crystal	space group	system	method	remark	result
β-gallium oxide	C2/m	substitutional Be on the Ga site, charge +1, spin 1, on the Ga site with 4 O at a mean 1.84 Å, about C1 symmetry, nucleus: Be with 4 O at 1.59 to 1.79 Å, part of the defect, 1.79 Å from the atom with the most spin	PBEsol on HSE06 geometries	a lower, rearranged state exists	isotropic ⁹Be HFCC a_iso 2.45 MHz; ⁹Be dipolar HFC constant A_dip (A∥ = A_iso + 2A_dip) 0.41 MHz; ⁹Be nuclear quadrupolar coupling constant CQ -0.74 MHz; local spin population from Voronoi analysis -0.012 electrons
wurtzite GaN	P63mc	Be on Ga's site next to a vacancy of N, charge +1, spin 1/2, about C3v symmetry, nucleus: Be with 3 N at 1.71 Å, part of the defect, 3.71 Å from the atom with the most spin	HSE06	this charge is never the stable one	isotropic ⁹Be HFCC a_iso 0.29 MHz; ⁹Be dipolar HFC constant A_dip (A∥ = A_iso + 2A_dip) -0.31 MHz; ⁹Be nuclear quadrupolar coupling constant CQ 2.14 MHz; nuclear quadrupole coupling asymmetry η 0.00; local spin population from Voronoi analysis 0.034 electrons; integrated p spin density inside the atomic PAW sphere 0.001 electrons
bixbyite In2O3	Ia-3	Be on In's site, charge +1, spin 1, on the In site with 6 O at a mean 2.19 Å, about C1 symmetry, nucleus: Be with 3 O at 1.59 to 1.66 Å, part of the defect, 2.95 Å from the atom with the most spin	r²SCAN on HSE06 geometries	a lower, rearranged state exists	isotropic ⁹Be HFCC a_iso 0.38 MHz; ⁹Be dipolar HFC constant A_dip (A∥ = A_iso + 2A_dip) 0.17 MHz; ⁹Be nuclear quadrupolar coupling constant CQ 1.91 MHz; local spin population from Voronoi analysis -0.006 electrons
h-boron nitride	P6_3/mmc	substitutional Be on the B site next to substitutional C on the N site, at the measured lattice, charge 0, spin 1, about C2v symmetry, nucleus: Be with 2 N at 1.51 Å and 1 C at 1.76 Å, part of the defect, 1.76 Å from the atom with the most spin	DD-PBE0 on HSE06 geometries	the ground state is unsure	isotropic ⁹Be HFCC a_iso -5.61 MHz; ⁹Be dipolar HFC constant A_dip (A∥ = A_iso + 2A_dip) -3.07 MHz; ⁹Be nuclear quadrupolar coupling constant CQ -2.72 MHz; local spin population from Voronoi analysis 0.180 electrons